Computed values

r2SCAN predicts that interstitial C at the interfaces of SiO2 with both polar surfaces of 4H-SiC (4.5 Å deep in a-SiO2 on C-face 4H-SiC (000-1), interface 2, bonded to 1 O and 1 Si in charge state +2, to 1 O and 2 Si in charge state -2) (remark: one site in one model; includes a wider rearrangement of the stack; the same calculation in HSE06 missed its lab check) has a Fermi level above the 4H-SiC VBM at which charge states +1 and 0 have equal formation energy of 0.20 eV.